DFT results

We ran r²SCAN+rVV10//rev-vdW-DF2 on the reaction SiH2CH3* → SiHCH3* + H* on Mo(110) (remark: not checked against measurements) and found that its reaction energy with each species adsorbed separately is -0.43 eV.